DFT results

Nb₅Ge₃ (I4/mcm) by DFT (r2SCAN) → minimum Grüneisen parameter of zone-center modes above 50 cm⁻¹ 1.18, Grüneisen constant of the highest-wavenumber vibration at the Brillouin zone centre 1.68, pressure coefficient of the highest zone-center phonon frequency 2.87 cm⁻¹ per GPa, maximum phonon frequency ω_max at the Gamma point (no NAC) 321 cm-1, Raman pressure coefficient ∂ω/∂p (highest-frequency Raman line) 2.87 cm⁻¹ per GPa, bulk modulus under hydrostatic pressure 188 GPa